Simulation summary

crystal & space group & system & observed & theory & remark & result \\
\hline
Ba2TiTaO6 & P4/mmm & with the lattice vectors of Pb2TiTaO6 & - & AM05 & - & near-Fermi-level density of states (DOS, window half-width ≈ 0.2 eV) 0.197 states/eV per atom \\
MgHgZn2S4 & P3m1 & +2.4% isotropic strain within the (0001) plane & - & PET-OMat-S (machine-learned potential) & - & atomic volume 23.2 Å³ per atom \\
CaZn3O4 & Amm2 & +1% isotropic strain within the (010) plane & - & DFT (LDA) & - & atomic volume 13.1 Å³ per atom \\
Zr3N2O3 & Cmc21 & -1.5% biaxial strain in the (001) plane & - & AM05 & - & computed VBM–CBM gap 2.74 eV \\
Na3NbO8 & I-42m & - & - & DFT-PBEsol & - & computed direct gap E_g,dir 2.651 eV \\
K2Ag4Fe2O5 & P21/c & - & - & PBE+U & - & heat of formation -0.89 eV/atom \\
Ga2Al4PAs5 & P3m1 & - & - & HSE06@PBE & - & computed VBM–CBM gap 1.80 eV \\
Ag & - & - & - & DFT (LDA) & - & ⟨v_F⟩ 14.35 10⁵ m/s \\
wurtzite AlSb & P63mc & shear strain of +1.5% between the [11-20] and [0001] directions & unstrained AlSb (F-43m): smallest direct gap = 2.22 eV (300 K) & SCAN & - & computed direct gap E_g,dir 1.257 eV \\
GeC & R-3m & - & - & DFT-PBE & - & computed VBM–CBM gap 0.54 eV \\
LaS & Fm-3m & with the lattice vectors of LaSe & - & PET-OMat-S (machine-learned potential) & without LO-TO splitting & highest optical phonon frequency at Γ 200 cm^-1 \\
CoPt2NiGe4 & Pm & - & - & DFT-PBEsol & - & atomic volume 14.5 Å³ per atom \\